Simulation summary

Within GAM, AgZn4(001) (space group I4/mmm) (9.6 Å thick film) is found to have a work function Φ of 3.98 eV.
Y2CrMoCSi2(010) (space group Cm) (3.7 Å thick film) was studied in r2SCAN+rVV10, where its work function Φ equals 3.69 eV.